At the r²SCAN+rVV10 shifted to the HSE06 gap level, C10H8N4 (No. 2) shows a refractive index at 589 nm in a direction 25° from the a axis of 1.51, a n(589 nm) at 35° from the b axis of 1.93 and a refractive index at 589 nm at 28° to the c axis of 2.29.

According to r²SCAN shifted to the HSE06 gap with spin–orbit coupling, Br2 Po1 Sr2 (No. 164) has a refractive index at 589 nm (E ⊥ c) of 2.32 and an index of refraction for c-polarized light (589 nm) of 2.22.

According to r²SCAN shifted to the HSE06 gap, Lu2Ti2O7 (P21) has an index of refraction for c-polarized light (589 nm) of 2.19, a RI (589 nm, ⊥ bc plane) of 2.22 and a b-axis refractive index at 589 nm of 2.26.

At the r²SCAN+rVV10 shifted to the HSE06 gap level, ordered ZrI0.5Cl2.5 (No. 38) shows a n (E ∥ a, λ = 589 nm) of 0.68, a b-axis refractive index at 589 nm of 1.94 and an index of refraction for c-polarized light (589 nm) of 2.07.

At the r²SCAN+rVV10 shifted to the HSE06 gap level, Be1 Cl15 K3 Zr6 (No. 15) shows a refractive index at 589 nm in a direction 41° from the a axis of 2.41, a b-axis refractive index at 589 nm of 2.42 and a refractive index at 589 nm at 39° to the c axis of 2.43.

According to r²SCAN+rVV10 shifted to the HSE06 gap, Ce1 K2 Sc1 Se4 (No. 10) has a refractive index at 589 nm normal to the ab plane of 2.13, a b-axis refractive index at 589 nm of 2.29 and a n (E ∥ a, λ = 589 nm) of 2.29.

At the r²SCAN shifted to the HSE06 gap level, Ca2 Ce1 F8 (No. 12) shows a b-axis refractive index at 589 nm of 1.63, a refractive index at 589 nm in a direction 9° from the a axis of 1.67 and a n(589 nm) nearly ⊥ ab of 1.71.

At the r²SCAN+U shifted to the HSE06 gap level, C1 F2 Mn1 O3 Ra1 (No. 176) shows a refractive index at 589 nm (E ⊥ c) of 1.71 and an index of refraction for c-polarized light (589 nm) of 1.62.

According to r²SCAN+rVV10 shifted to the HSE06 gap, Cu1 Rb1 Se3 U1 (No. 63) has a n (E ∥ a, λ = 589 nm) of 2.72, a b-axis refractive index at 589 nm of 2.31 and an index of refraction for c-polarized light (589 nm) of 2.92.

According to r²SCAN+U shifted to the HSE06 gap, Ca2 O6 Ti1 V1 (No. 14) has a refractive index at 589 nm in a direction 11° from the a axis of 2.47, a b-axis refractive index at 589 nm of 2.53 and a refractive index at 589 nm at 46° to the c axis of 2.61.

According to r²SCAN shifted to the HSE06 gap, B4 Ca3 H12 O3 (No. 36) has a n (E ∥ a, λ = 589 nm) of 1.69, a b-axis refractive index at 589 nm of 1.67 and an index of refraction for c-polarized light (589 nm) of 1.68.

At the r²SCAN shifted to the HSE06 gap with spin–orbit coupling level, I6 Sb1 Sr1 Tl1 (No. 149) shows a refractive index at 589 nm (E ⊥ c) of 2.69 and an index of refraction for c-polarized light (589 nm) of 2.70.

According to r²SCAN shifted to the HSE06 gap with spin–orbit coupling, F7 Na3 Th1 (No. 8) has a refractive index at 589 nm in a direction 22° from the a axis of 1.40, a b-axis refractive index at 589 nm of 1.41 and a refractive index at 589 nm at 13° to the c axis of 1.41.

At the r²SCAN shifted to the HSE06 gap level, δ-Y2Si2O7 (No. 62) shows a n (E ∥ a, λ = 589 nm) of 1.74, a b-axis refractive index at 589 nm of 1.75 and an index of refraction for c-polarized light (589 nm) of 1.74. When Y2Si2O7 (phase not stated) is measured, the refractive index is 1.744 (at 589 nm, greatest principal value) and the refractive index is 1.731 (at 589 nm, least principal value).

According to r²SCAN+rVV10 shifted to the HSE06 gap, Cs1 H1 P1 (No. 1) has a refractive index at 589 nm at 35° to the c axis of 1.91, a refractive index at 589 nm in a direction 7° from the a axis of 1.94 and a n(589 nm) at 43° from the b axis of 2.15.

According to r²SCAN+rVV10 shifted to the HSE06 gap, C12H17PS3 (No. 4) has a b-axis refractive index at 589 nm of 1.75, a refractive index at 589 nm in a direction 32° from the a axis of 1.86 and a refractive index at 589 nm at 22° to the c axis of 1.89.

According to r²SCAN shifted to the HSE06 gap, Y3Si2O6Cl5 (C2/m) has a refractive index at 589 nm in a direction 6° from the a axis of 1.73, a n(589 nm) nearly ⊥ ab of 1.74 and a b-axis refractive index at 589 nm of 1.78.

At the r²SCAN+rVV10 shifted to the HSE06 gap level, Ba1 Se1 Sr1 Te1 (No. 160) shows a refractive index at 589 nm (E ⊥ c) of 2.43 and an index of refraction for c-polarized light (589 nm) of 2.44.

At the r²SCAN shifted to the HSE06 gap level, orthorhombic SrZrO3 (No. 62) shows a n (E ∥ a, λ = 589 nm) of 2.02, a b-axis refractive index at 589 nm of 2.02 and an index of refraction for c-polarized light (589 nm) of 2.03.

According to r²SCAN shifted to the HSE06 gap, Na1 O6 Ru1 Sr3 (No. 167) has a refractive index at 589 nm (E ⊥ c) of 2.22 and an index of refraction for c-polarized light (589 nm) of 2.21.

At the r²SCAN+rVV10 shifted to the HSE06 gap level, 1T-Gd2CCl2 shows a refractive index at 589 nm (E ⊥ c) of 2.39 and an index of refraction for c-polarized light (589 nm) of 2.62.

According to r²SCAN+rVV10 shifted to the HSE06 gap, O1 Po1 Ra2 (No. 129) has a refractive index at 589 nm (E ⊥ c) of 2.55 and an index of refraction for c-polarized light (589 nm) of 2.43.

At the r²SCAN+rVV10 shifted to the HSE06 gap level, LiH2I (Cmcm) shows a n (E ∥ a, λ = 589 nm) of 1.77, a b-axis refractive index at 589 nm of 1.73 and an index of refraction for c-polarized light (589 nm) of 1.80.

At the r²SCAN+rVV10 shifted to the HSE06 gap level, CuGaI2Br2 (P1) shows a refractive index at 589 nm in a direction 29° from the a axis of 2.12, a n(589 nm) at 9° from the b axis of 2.15 and a refractive index at 589 nm at 60° to the c axis of 2.22.